Calculated properties

reconstructed F-terminated a-HfO2 surface, recoil ejection of HfF from the surface, Hf at z_top − 3.49 Å (z_top = highest atom), HfF kicked as one unit along the outward normal with its shared ligands, bonded to the surface via 4 Hf-O, 2 Hf-F and 1 F-Hf, A = 1.19 nm², T = 0 K, 26.12 eV recoil, single trajectory
functional: r2SCAN molecular dynamics
remark: a learned potential made the glass
potential energy change at 10.21 fs: 2.02 eV
potential energy change at 21.59 fs: 5.00 eV
potential energy change at 33.96 fs: 6.90 eV
potential energy change at 47.51 fs: 7.40 eV
potential energy change at 60.82 fs: 9.16 eV
potential energy change at 77.79 fs: 9.28 eV

clean Si(100)-p(2×2) with buckled dimers, one impact of a neutral 50 eV Xe atom, normal incidence, aimed 0.1 Å from the topmost Si atom, impact parameters 0.10 Å to top-layer Si and 1.82 Å to Si lying 1.4 Å below the top, slab temperature 0 K, depth measured from the topmost host atom (negative above it)
functional: r2SCAN molecular dynamics
remark: one trajectory, not a mean
potential energy change at 1.3 fs: 0.00 eV
potential energy change at 8.9 fs: 0.13 eV
potential energy change at 16.5 fs: 0.80 eV
potential energy change at 24.2 fs: 2.59 eV
potential energy change at 32.2 fs: 7.74 eV
potential energy change at 34 fs: 8.47 eV